DFT results

Ti<sub>2</sub>MoMn in Fm-3m, spin polarisation off / r²SCAN / ρ 7.12 g/cm^3 / E<sub>coh</sub> per atom 4.51 eV per atom / density of states at the Fermi energy 1.608 per eV per atom